Computed values

Crystal & System & Functional & d_min(N–Rh), adsorbate N to surface Rh [angstrom] & N-H bond length of the adsorbed species [angstrom] & N–N bond length in the adsorbate [angstrom] \\
\hline
NH2NH on Rh(111) with 2.5 Me-amd nm⁻² preadsorbed & 1.57 nm² cell, Me-amd: N,N'-dimethylacetamidinate & rev-vdW-DF2 & 2.07 & 1.03 & 1.44 \\